First-principles data

## YAgSSe(0001) surface (R-3m, no. 166), 10.9 Å slab
MS1 results
E_vac − E_CBM: 4.26 eV

## KNaLaNbO5(100) surface (P4/nmm, no. 129), 11.5 Å slab
HSE12s results
computed band gap: 4.30 eV

## CaAu2SiGe (Fmm2, no. 42)
r²SCAN results
remark: doubtful: it includes the strain energy of another functional's geometry
energy relative to the composition-weighted average of CaAu2Ge2 and CaAu2Si2 in their I4/mmm forms: -2.081 meV/atom

## ZnCN2 (I-42d, no. 122), Cd-for-Zn substitution (Cd_Zn), 1/12 substitution
HSE06 results
substitutional energy: 0.81 eV

## PtCoNi6 (Pmm2, no. 25)
r²SCAN results
average volume per atom: 11.2 Å³ per atom

## La3Co2Si2N3 (I4/mmm), (100) surface, 7.5 Å film
optPBE-vdW results
electron work function: 3.14 eV

## Ag4Cu, (0001)-cut slab, ~11 Å thick ({111} of the parent cubic lattice), outermost Ag replaced by Pd
HSE06 results
computed band gap: 0.00 eV

## MoCr(010) surface (Cmmm, no. 65), 6.4 Å slab
optB86b-vdW results
electron work function: 4.88 eV

## Ti2Pt2Se5Te3 (P3m1, no. 156), neutral Se vacancy (V_Se) (site 4 of 5), 36-atom supercell
rVV10 results
avg. 1NN radial relaxation around the defect (+ outward, − inward): -0.015 Å
maximum host-atom displacement Δr_max: 0.083 Å

## Sn2Ge3Si3 (Amm2, no. 38), neutral H interstitial (H_i), 32-atom supercell
LDA results
remark: doubtful
M_tot per cell: 0.105 μB
maximum local spin moment: 0.013 μB

## Sr3CuPtO6 (C2/c, no. 15), Sb-for-Pt substitution (Sb_Pt), 1/4 substitution
r²SCAN results
remark: not the ground state
lattice parameter a: 9.354 Å
unit-cell parameter b: 9.765 Å
lattice parameter c: 6.735 Å
doped-site bond distance d_avg, averaged over the 6 nearest neighbours: 1.995 Å
ΔV/V (per-atom volumes): 1.026 %

## CsPbI3(110) surface (Cmcm, no. 63), 9.0 Å slab
HSE06 results
computed band gap: 3.25 eV

## V3Ni4Si4 (Immm), neutral Ni vacancy, 33-atom cell, from the pure elements
PBEsol results
defect formation enthalpy ΔHf: 1.41 eV

## Hf2Se3Te (Pm, no. 6)
HSE06+D3 results
mean spacing of neighbouring layers: 6.512 Å

## SrFeCoSi2(100) surface (I-4m2, no. 119), 5.9 Å slab
HSE06 results
DOS near EF (about ±0.2 eV): 0.140 states/eV per atom
DOS spin polarization near EF: 90.96 %
maximum local spin moment: 2.657 μB

## Mg4Mo3WN8 (Imm2, no. 44)
LDA results
remark: doubtful: it includes the strain energy of another functional's geometry
energy relative to the composition-weighted average of MgMoN2 and MgWN2 in their P63/mmc forms: -1.709 meV/atom

## YRuCo2Ga4 (R-3m)
HSE06 results
DOS near EF (about ±0.4 eV): 0.336 states/eV per atom

## Ga2AlP2Sb (Cm), (010) surface, 4.0 Å film
PBEsol results
surface energy per unit area: 0.61 J m⁻²

## kyanite (Al2SiO5) (P-1, no. 2), Cu-for-Si substitution (Cu_Si) (site 2 of 2), 1/8 substitution
r²SCAN results
remark: doubtful: the cell isn't fully relaxed
substitutional energy: 10.17 eV

## KRbSn2S3 (R-3m, no. 166)
SCAN results
remark: doubtful: it includes the strain energy of another functional's geometry
E_form: -0.83 eV atom⁻¹

## KHBr2(100) surface (I4/mcm, no. 140), 14.5 Å slab
r²SCAN results
VBM depth below vacuum: 7.01 eV

## La4SbP2Se (P2/m), C substituting for P (site 1 of 2), 1 in 8
HSE06 results
DOS near EF (about ±0.4 eV): 0.231 states/eV per atom

## TiCuAgF8 (P3m1)
PBEsol results
remark: doubtful: the cell and its end members may not have kept one structure
energy relative to the composition-weighted average of TiAg2F8 and TiCu2F8 in their P-3m1 forms: 14.90 meV/atom

## PdAu2 (R-3m), (10-11) surface, 8.6 Å film
PBEsol results
electron work function: 5.19 eV

## RbSc5Se8 (C2/m, no. 12)
r²SCAN results
E_form: -1.97 eV atom⁻¹

## HfMoN2(100) surface (Pnma, no. 62), 8.1 Å slab
PBEsol results
remark: doubtful: the cell's symmetry or starting geometry may have kept it from a lower structure
surface energy per unit area: 3.31 J m⁻²

## MgAg5Ga6 (C2/m)
PBEsol results
E_form: -0.07 eV atom⁻¹

## CsYMnBr6(11-20) surface (P312, no. 149), 10.5 Å slab
r²SCAN results
E_vac − E_CBM: 3.05 eV

## In4Ga2Te3Se3 (Cm, no. 8), isolated sheet, N = 2 layers
r2SCAN+rVV10 results
cleavage energy Ecl: 0.27 J m⁻²

## Y2ScAu2 (P4/mbm, no. 127), neutral Sc vacancy (V_Sc), 30-atom supercell
HSEsol results
DOS near EF (about ±0.4 eV): 0.823 states/eV per atom

## Sb6Se2Te7 (Cm, no. 8)
SevenNet-0+D3(BJ) (machine-learned potential) results
average volume per atom: 30.3 Å³ per atom

## Al2BAs3(010) surface (Imm2, no. 44), 22.8 Å slab
HSE06 results
surface energy per unit area: 1.04 J m⁻²